DFT results

Ba2SnPb3Te6 (Cm) by r2SCAN => average distance from Pb to its 6 nearest neighbors 3.299 Å, average distance from Sn to its 6 nearest neighbors 3.251 Å
Pb3SnIn2Fe6 (Imm2) by r2SCAN (remark: not the ground state) => average distance from Pb to its 6 nearest neighbors 2.807 Å